DFT results

rev-vdW-DF2 gives an ordered monolayer of the carboxylic acid C11H5F17O2 (R-COOH → RCOO* + ½ H2, R = 1H,1H,2H,2H-perfluorodecyl) on bare TiN(100) (3.74 molecules per nm², 2 per cell) (remark: this kind of calculation missed its lab check) a monolayer thickness (from the uncoated surface's top atom to the molecules', not counting H) of 15.3 Å.
rev-vdW-DF2 gives an ordered monolayer of the phosphonic acid C12H27O3P (R-PO(OH)2 → RPO3* + H2, R = dodecyl) on clean Ru(0001) (3.97 molecules/nm², 1 per cell) (remark: this kind of calculation missed its lab check) a monolayer thickness (from the uncoated surface's top atom to the molecules', not counting H) of 13.9 Å.
rev-vdW-DF2 predicts that an ordered monolayer of the thiol C8H18S (R-SH → RS* + H*, R = octyl, H* on a surface anion) on bare wurtzite ZnO(10-10) (4.47 molecules/nm², 3 per cell) (remark: this kind of calculation missed its lab check) has a monolayer thickness (from the uncoated surface's top atom to the molecules', not counting H) of 10.4 Å.
rev-vdW-DF2 gives an ordered monolayer of the alkyne C6H10 (R-C≡CH → RCC* + ½ H2, R = butyl) on clean Co(0001) (4.76 molecules/nm², 1 per cell) (remark: this kind of calculation missed its lab check) a monolayer thickness (from the uncoated surface's top atom to the molecules', not counting H) of 5.9 Å.
rev-vdW-DF2 predicts that an ordered monolayer of the phosphonic acid C10H6F17O3P (R-PO(OH)2 → RPO3H* + H*, R = 1H,1H,2H,2H-perfluorodecyl, H* on a surface anion) on bare monoclinic ZrO2(-111) (2.25 molecules per nm², 1 per cell) (remark: this kind of calculation missed its lab check; protons moved, so the layer isn't quite the equation's product) has a monolayer thickness (from the uncoated surface's top atom to the molecules', not counting H) of 10.3 Å.
rev-vdW-DF2 gives an ordered monolayer of the phosphonic acid C11H25O4P (R-PO(OH)2 → RPO3H* + H*, R = 11-hydroxyundecyl, H* on a surface anion) on clean anatase TiO2(101) surface (5.17 molecules/nm², 2 per cell) (remark: this kind of calculation missed its lab check; protons moved, so the layer isn't quite the equation's product) a monolayer thickness (from the uncoated surface's top atom to the molecules', not counting H) of 16.6 Å.
rev-vdW-DF2 gives an ordered monolayer of the sulfonic acid C6H6O3S (R-SO3H → RSO3* + H*, R = phenyl, H* on a surface anion) on uncoated Cu2O(111) substrate (4.84 molecules/nm², 3 per cell) (remark: this kind of calculation missed its lab check; a non-stoichiometric surface may be more stable; not every molecule is bonded to the surface; protons moved, so the layer isn't quite the equation's product; includes a rearrangement of the surface) a monolayer thickness (from the uncoated surface's top atom to the molecules', not counting H) of 6.8 Å.
rev-vdW-DF2 predicts that an ordered monolayer of the thiol C12H23F3S (R-SH → RS* + H*, R = 12,12,12-trifluorododecyl, H* on a surface anion) on bare α-Al2O3(0001) (3.83 molecules per nm², 3 per cell) (remark: this kind of calculation missed its lab check; includes a rearrangement of the surface; a surface atom has sunk, which raises the work function, and another form may be as low) has a monolayer thickness (from the uncoated surface's top atom to the molecules', not counting H) of 13.7 Å.